DFT results

DFT (PBE) gives TiCoSi (Pnma) (+1.5% uniaxial strain along [010]) a longest distance from Si to its first shell of neighbours of 2.649 Å and a mean transverse strain of -0.460 %. DFT (PBEsol) gives SnSi3O8 (C2) (at 6 GPa) a longest distance from Si to its first shell of neighbours of 1.641 Å and a change in volume of -23.33 %.